- gaseous GaMe2(SMe), name: (methanethiolato)dimethylgallium: binary-encounter-Bethe (BEB) theory on G0W0 levels//ωB97X-D3(BJ) (remark: not checked against measurements) total electron-impact ionization cross section at 10 eV 0.261 Å², total electron-impact ionization cross section at 12 eV 1.22 Å², total electron-impact ionization cross section at 15 eV 3.11 Å², total electron-impact ionization cross section at 20 eV 7.14 Å², total electron-impact ionization cross section at 30 eV 12.5 Å², total electron-impact ionization cross section at 50 eV 16.4 Å²